cubic Mn3VRh4 [Im-3m] by PET-OMat-S (machine-learned potential) => bulk modulus 147 GPa
WC-type niobium(III) nitride, +1.5% shear, axes [11-20] and [1-100] by MVS => density of states within about 0.2 eV of the Fermi level 0.063 states/eV per atom
rhombohedral PbBi2S4 [R-3m], -3% isotropic strain within the (0001) plane by LDA (VWN) => computed band gap 0.8 eV
triclinic C9H7P3 [P-1], +2% isotropic strain within the (001) plane by rVV10 => computed smallest direct gap 1.085 eV